DFT results

## CaGa2Sb2O7 (R32)
r²SCAN results
energy offset between the first and second valence bands: 0.26 eV

## C6H7ClO4S (P2_12_12_1)
r²SCAN+rVV10 results
magnitude of the Cl quadrupole coupling constant: 69.0 MHz
frequency of the uppermost Cl NQR line: 34.6 MHz